Simulation summary

At the PBEsol + Landauer transport level, S at the Σ3 (112)[1-10] symmetric tilt grain boundary (coherent twin) in bcc Mo (substituting for Mo, 8.22 solute atoms per nm²) (remark: the same calculation in r2SCAN missed its lab check on pure metals' clean boundaries; the solute changed the boundary's structure; may not be converged) shows a specific resistance added to the clean boundary's of 0.546 fΩ m², a specific resistance of 1.19 fΩ m², a mean electron reflection probability of 59.7 % and a Landauer conductance per area of 0.4999 ×10¹⁵ S/m².

According to ωB97M-V//ωB97X-D3(BJ), the gas-phase ion-pair formation e⁻ + ZnEt2(AsH3) → ZnEt(AsH3)⁺ + C2H5⁻ + e⁻ (remark: not checked against measurements) has a thermochemical threshold energy at 0 K of 8.51 eV.

At the DFT (LDA) level, the Ca4Sn3O10 member of the Ruddlesden-Popper homologous series (at equilibrium lattice parameters) (remark: not checked against measurements; the Ruddlesden-Popper cell can't hold tilts that may lower it) shows an energy relative to 3 perovskite CaSnO3 + 1 rock-salt CaO of 202.0 meV per formula unit.

At the HSE06-D3(BJ)//r2SCAN+rVV10 level, the etch step *Zn + *OH + HF(g) → *Zn-F + H2O(g) (HF turning OH into H2O; once the site has reacted with 1 HF) on ZnO(10-10) (wurtzite, P6_3mc, clean surface) (simulation box with 1.34 nm² in-plane area) (remark: not checked against measurements) shows a reaction energy (from the separated reactants to the separated products) of -0.07 eV.

According to r2SCAN ΔSCF, an O atom (neighbours Ga at 1.81 Å (which has 4 O), Ga at 1.86 Å (4 O), In at 2.15 Å (6 O); 3.2 Å from the defect) at an O vacancy holding one H (charge +1; as H on metal; the missing O was bonded to 1 In and 2 Ga; nearest metals Ga at 1.7 Å, In at 2.2 Å, Ga at 2.8 Å, In at 3.4 Å and Ga at 3.6 Å) in amorphous In-Ga mixed oxide with a molar In-to-Ga ratio of 1:1 (remark: not checked against measurements; a learned potential made the glass; includes a lasting rearrangement of the glass; without the cell's charged background, about 0.2 eV higher per unit of positive charge) has a core-level O 1s binding-energy shift (relative to its element's mean in the defect-free film) of 0.57 eV.

At the DFT (LDA) level, layered hexagonal (held flat) GaN with Sc on 33.3% of the cation sites (stress-free, one quasi-random Ga32Sc16N48 cell) shows a lattice constant a of 3.423 Å and a lattice constant c of 4.488 Å.

According to rev-vdW-DF2, Cl adatom layer on Ti5Si3(0001) terminated by both Si and Ti atoms (slab area 1.44 × 10⁻¹⁴ cm² per cell) (remark: not checked against measurements) has a mean formation energy per adsorbate (4.2 per nm², against Cl2(g)) of -2.92 eV, a mean formation energy per adsorbate (5.6 per nm², against Cl2(g)) of -2.67 eV, a mean formation energy per adsorbate (6.9 per nm², against Cl2(g)) of -2.49 eV and a mean formation energy per adsorbate (8.3 per nm², against Cl2(g)) of -2.33 eV.

At the ωB97X-D3(BJ) level, gaseous V(vinyl)Cl3 (name: trichloro(vinyl)vanadium) shows a V-C distance (center to ligand) of 1.954 Å, a shortest V-Cl distance (center to ligand) of 2.130 Å, a longest V-Cl distance (center to ligand) of 2.149 Å, a smallest C-V-Cl angle of 102 degrees, a largest C-V-Cl angle of 111 degrees and a smallest Cl-V-Cl angle of 112 degrees.

At the PBEsol + Boltzmann transport level, V3B2 (P4/mbm) (remark: the same calculation in r2SCAN missed its lab check) shows a phonon-limited resistivity at 373 K (along a) of 15.5 μΩ cm, a phonon-limited resistivity at 373 K (along c) of 9.10 μΩ cm and a phonon-limited resistivity at 373 K (averaged over directions) of 12.6 μΩ cm.

According to PBEsol ΔSCF on r2SCAN+rVV10 geometries, a surface O atom (bonded to Si, and to W of the adsorbate; 0.1 Å above the adsorbate-free surface's top heavy atom) beside the adsorbed product of the step O-WF5* + NH3 → O-WF4(NH2)* + HF (earlier: WF6 binds at O-H and loses F as HF) on silanol-terminated SiO2 (α-cristobalite, (101) face) with 4.9 single ≡Si–OH sites per nm² (θ = 0.61 nm⁻²) (remark: its lab check passed, but had no case like this; the product may have lower forms) has a core-level O 1s binding energy (from the vacuum level of the adsorbate-free surface, calibrated to one measured line) of 538.43 eV and a core-level O 1s binding-energy shift (relative to the substrate's own line) of 0.49 eV.

At the ωB97X-D3(BJ) level, gaseous Ge(OH)(hfac)⁺ (doublet, cation of: (hexafluoroacetylacetonato)(hydroxo)germanium) shows a Hirshfeld charge on the Ge atom of 0.73 e, a Hirshfeld charge on the hydroxo ligand of -0.02 e, a Hirshfeld charge on the hexafluoroacetylacetonato ligand of 0.29 e, a Hirshfeld spin population on the Ge atom of 0.64, a Hirshfeld spin population on the hydroxo ligand of 0.19 and a Hirshfeld spin population on the hexafluoroacetylacetonato ligand of 0.17.

At the PBE0-D3(BJ)//ωB97X-D3(BJ) level, the unimolecular gas-phase decomposition of Ni(CO)4 to Ni(CO)3 + CO (remark: not checked against measurements) shows a bond dissociation energy at 0 K of 1.14 eV.

According to PBEsol + Boltzmann transport, body-centred cubic tungsten (110) substrate with a thin melt-quenched SiC coating (layer atom density 44 per nm², sample mean (N = 2), simulation cell area 114 Å²) (remark: the same calculation in r2SCAN missed its lab check; a learned potential made the layer) has a diffuseness 1 - p of electron scattering (share of drift momentum lost, 0 if specular) of 0.694, an added resistivity times thickness per surface of a thick film (averaged over current directions) of 9.32 μΩ cm nm, an added resistivity times thickness per surface of a thick film (current along [001]) of 11.47 μΩ cm nm and an added resistivity times thickness per surface of a thick film (current along [1-10]) of 7.16 μΩ cm nm.

According to DFT-PBEsol, polar orthorhombic HfO2 (space group Pca2_1) with 6.25% of the cations replaced by Lu and 6.25% by Ta (no applied stress, random alloy modelled by one Hf28Lu2Ta2O64 SQS, single-domain, axis convention: 1 the longest axis, 3 parallel to P on the fluorite-referenced branch) (remark: not checked against measurements) has a piezoelectric constant e33 of -1.32 C/m², a piezoelectric constant e31 of -1.59 C/m², a piezoelectric constant e32 of -1.39 C/m², a piezoelectric constant e15 of -0.23 C/m² and a piezoelectric constant e24 of 0.70 C/m².

At the PBEsol on HSE06 geometries level, interstitial N (N_{i}) in cubic boron nitride (defect charge +1, total spin 1, point group approx. D2d) (remark: such values missed their lab check; not corrected for spin contamination) shows a zero-field splitting D (spin-spin part only) of 7338 MHz and a size of the zero-field splitting E (spin-spin part only) of 0.00 MHz.

According to PBEsol ΔSCF on r2SCAN+rVV10 geometries, a Hf atom (bonded to 4 I, and to 2 N of the surface) of intact adsorbed HfI4 on amorphous Si3N4 with 4.3 NH2 and 4.3 NH per nm² (coverage 0.86 per nm²) (remark: not checked against measurements; one small patch, and a learned potential made the glass; the surface is metastable, as it has a lower form; at best metastable, as a reacted form is lower; less sure, as electrons probably drifted into a level that the hole pulls down; less sure for a transition metal in a compound) has a core-level Hf 4f7/2 binding-energy shift (relative to Hf bonded to 4 I in gaseous HfI4) of -2.43 eV.